{"formula": "Ir₂FeB", "sg": "P6̄m2, hexagonal", "xc": "r2SCAN", "elastic shear modulus [GPa]": 134, "modulus of elasticity [GPa]": 345}
{"formula": "ReCr₂BaO₆", "sg": "P6₃22, hexagonal", "xc": "r2SCAN+U", "elastic shear modulus [GPa]": 36, "modulus of elasticity [GPa]": 97}